Calculated properties

K0.5Na0.5TaO3/LaGaO3 on SrTiO3(001) by a dielectric-dependent hybrid with spin–orbit coupling => hole barrier from the first layer into the second -0.111 eV, calculated first layer's gap 4.01 eV, calculated second layer's gap 5.78 eV
junction between β-(AlxGa1−x)2O3 (x = 0.125) and β-AlGaO3 on a (−201) β-Ga2O3 substrate by a dielectric-dependent hybrid with spin–orbit coupling (remark: this method failed a lab check: barrier for holes) => hole barrier from the first layer into the second 0.147 eV
junction between BaTiO3 and BaxSr1−xTiO3 (x = 0.5) on a (001) Ba0.5Sr0.5TiO3 substrate by a dielectric-dependent hybrid with spin–orbit coupling => hole barrier from the first layer into the second 0.00498 eV, calculated first layer's gap 3.20 eV, calculated second layer's gap 3.29 eV
junction between BiAlO3 and SrTiO3 on a (001) NdGaO3 substrate by a dielectric-dependent hybrid with spin–orbit coupling => hole barrier from the first layer into the second 0.273 eV, calculated first layer's gap 2.88 eV, calculated second layer's gap 3.52 eV
junction between KxAg1−xSbO3 (x = 0.5) and KNbO3 on a (001) AgNbO3 substrate by a dielectric-dependent hybrid with spin–orbit coupling => hole barrier from the first layer into the second 0.437 eV, calculated first layer's gap 1.14 eV, calculated second layer's gap 2.96 eV
junction between Sr0.5Pb0.5Sn0.5Ti0.5O3 and BaxSr1−xTiO3 (x = 0.5) on a (001) K0.5Ag0.5NbO3 substrate by a dielectric-dependent hybrid with spin–orbit coupling => hole barrier from the first layer into the second 0.455 eV, calculated first layer's gap 3.84 eV, calculated second layer's gap 3.27 eV
junction between AlxGa1−xN (x = 0.1875) and In0.3125Al0.5Ga0.1875N on a (10−10) Al0.1875Ga0.8125N substrate by HSE06 with spin–orbit coupling (remark: this method failed a lab check: barrier for holes) => hole barrier from the first layer into the second -0.291 eV
Ge/GaAs0.75P0.125Sb0.125 on Ge(110) by HSE06 with spin–orbit coupling => hole barrier from the first layer into the second 0.429 eV, calculated first layer's gap 0.716 eV, calculated second layer's gap 1.20 eV
junction between GaP and HgxZn1−xS (x = 0.1875) on a (110) GaP substrate by HSE06 with spin–orbit coupling => hole barrier from the first layer into the second 0.751 eV, calculated first layer's gap 2.22 eV, calculated second layer's gap 2.55 eV
junction between β-Al1.25In0.25Ga0.5O3 and β-(AlxGa1−x)2O3 (x = 0.375) on a (001) β-Al0.75Ga1.25O3 substrate by a dielectric-dependent hybrid with spin–orbit coupling (remark: this method failed a lab check: barrier for holes) => hole barrier from the first layer into the second -0.129 eV
junction between KNbO3 and PbZrxSn1−xO3 (x = 0.75) on a (001) KNbO3 substrate by a dielectric-dependent hybrid with spin–orbit coupling => hole barrier from the first layer into the second -0.697 eV, calculated first layer's gap 2.89 eV, calculated second layer's gap 2.97 eV
junction between β-(AlxGa1−x)2O3 (x = 0.75) and β-(AlxIn1−x)2O3 (x = 0.75) on a (001) β-Al0.75Ga1.25O3 substrate by a dielectric-dependent hybrid with spin–orbit coupling (remark: this method failed a lab check: barrier for holes) => hole barrier from the first layer into the second -0.129 eV